Simulation summary

According to r2SCAN, an In atom (bonded to 6 O; 3.64 Å from the defect) at an O vacancy (charge 0; the missing O was bonded to 3 In and 1 Ga; nearest metals In at 2.0 Å, Ga at 2.0 Å, In at 2.2 Å, In at 2.5 Å and Zn at 3.5 Å) in reduced-density amorphous InGaZnO4 (ρ = 4.75 g cm⁻³) (remark: not checked against measurements; a learned potential made the glass; with the core hole its sign may differ) has an In 1s binding energy shift in the initial-state approximation, relative to the In mean in the pristine film of 0.23 eV and an initial-state In 1s core-level binding energy shift relative to the same atom in the defect-free structure of -0.15 eV.

According to r2SCAN, an In atom (bonded to 5 O; 2.66 Å from the defect) at an O vacancy holding one H (charge +1; as H on metal; the missing O was bonded to 1 In and 2 Ga; nearest metals Ga at 2.1 Å, Ga at 2.5 Å, In at 3.1 Å, Ga at 3.2 Å and Ga at 3.6 Å) in indium gallium oxide (amorphous, 2 In per 1 Ga) (remark: not checked against measurements; a learned potential made the glass; without the cell's charged background, about 0.2 eV higher per unit of positive charge; with the core hole its sign may differ) has an In 1s binding energy shift in the initial-state approximation, relative to the In mean in the pristine film of 0.35 eV and an initial-state In 1s core-level binding energy shift relative to the same atom in the defect-free structure of 0.04 eV.

According to r2SCAN, an In atom (bonded to 6 O; 3.25 Å from the defect) at interstitial H (charge -1; as H on metal; nearest metals Zn at 1.6 Å, In at 1.9 Å, In at 2.4 Å, In at 3.1 Å and In at 3.2 Å) in amorphous In-Ga-Zn oxide (In:Ga:Zn = 4:2:3) (remark: not checked against measurements; a learned potential made the glass; usually not the lowest form at this charge; includes a lasting rearrangement of the glass; without the cell's charged background, about 0.2 eV higher per unit of positive charge; with the core hole its sign may differ) has an In 1s binding energy shift in the initial-state approximation, relative to the In mean in the pristine film of -0.61 eV and an initial-state In 1s core-level binding energy shift relative to the same atom in the defect-free structure of -0.06 eV.

According to r2SCAN, an In atom (bonded to 5 O; 3.67 Å from the defect) at interstitial H (charge -1; as H on metal; nearest metals Zn at 1.5 Å, Ga at 2.1 Å, In at 2.6 Å, In at 3.2 Å and Ga at 3.5 Å) in a-InGaZnO (In:Ga:Zn = 2:1:1) (remark: not checked against measurements; a learned potential made the glass; usually not the lowest form at this charge; without the cell's charged background, about 0.2 eV higher per unit of positive charge; with the core hole its sign may differ) has an In 1s binding energy shift in the initial-state approximation, relative to the In mean in the pristine film of 0.27 eV and an initial-state In 1s core-level binding energy shift relative to the same atom in the defect-free structure of 0.00 eV.

At the r2SCAN level, an In atom (bonded to 6 O; 3.50 Å from the defect) at an O vacancy (charge +2; the missing O was bonded to 4 In; nearest metals In at 2.4 Å, In at 2.5 Å, In at 2.6 Å, In at 3.1 Å and In at 3.2 Å) in indium gallium oxide (amorphous, 3 In per 1 Ga) (remark: not checked against measurements; a learned potential made the glass; includes a lasting rearrangement of the glass; without the cell's charged background, about 0.2 eV higher per unit of positive charge; with the core hole its sign may differ) shows an In 1s binding energy shift in the initial-state approximation, relative to the In mean in the pristine film of -0.21 eV and an initial-state In 1s core-level binding energy shift relative to the same atom in the defect-free structure of 0.15 eV.

At the r2SCAN level, an In atom (bonded to 5 O; 3.76 Å from the defect) at an O vacancy holding one H (charge +1; as H on metal; the missing O was bonded to 3 In; nearest metals In at 2.0 Å, In at 2.2 Å, In at 2.5 Å, In at 3.2 Å and In at 3.7 Å) in glassy In2O3 (remark: not checked against measurements; a learned potential made the glass; without the cell's charged background, about 0.2 eV higher per unit of positive charge; with the core hole its sign may differ) shows an In 1s binding energy shift in the initial-state approximation, relative to the In mean in the pristine film of -0.09 eV and an initial-state In 1s core-level binding energy shift relative to the same atom in the defect-free structure of -0.12 eV.

At the r2SCAN level, an In atom (bonded to 6 O; to 5 O without the defect; 2.72 Å from the defect) at an O vacancy (charge +2; the missing O was bonded to 4 In; nearest metals In at 2.2 Å, In at 2.2 Å, In at 2.7 Å, In at 3.4 Å and In at 3.7 Å) in a-InGaZnO (In:Ga:Zn = 4:1:1) (remark: not checked against measurements; a learned potential made the glass; includes a lasting rearrangement of the glass; without the cell's charged background, about 0.2 eV higher per unit of positive charge; with the core hole its sign may differ) shows an In 1s binding energy shift in the initial-state approximation, relative to the In mean in the pristine film of 0.00 eV and an initial-state In 1s core-level binding energy shift relative to the same atom in the defect-free structure of 0.03 eV.

At the r2SCAN level, an In atom (bonded to 6 O; 3.83 Å from the defect) at an O vacancy holding one H (charge -1; as H on metal; the missing O was bonded to 1 Ga and 2 Zn; nearest metals Zn at 1.6 Å, Zn at 1.9 Å, Ga at 2.0 Å, Zn at 2.9 Å and Ga at 3.3 Å) in a-InGaZnO (In:Ga:Zn = 1:1:2) (remark: not checked against measurements; a learned potential made the glass; it may ionize in a larger cell; metals trap two of the electrons, and in HSE06 such forms are almost never as stable as charge +1; without the cell's charged background, about 0.2 eV higher per unit of positive charge; with the core hole its sign may differ) shows an In 1s binding energy shift in the initial-state approximation, relative to the In mean in the pristine film of 0.24 eV and an initial-state In 1s core-level binding energy shift relative to the same atom in the defect-free structure of -0.09 eV.